## Sc₄Te₃Se (space group Cmmm)
r2SCAN meta-GGA results
unit cell dimension a: 8.211 angstrom
lattice constant b: 11.61 angstrom
c-axis length: 4.086 angstrom
mass density: 5.471 g/cm3
average nearest-neighbor distance ⟨dNN⟩: 2.791 angstrom

## Cs₂MnF₄ (cesium manganese fluoride) (space group Fmmm)
DFT (PBEsol) results
cell volume per atom: 19 A^3/atom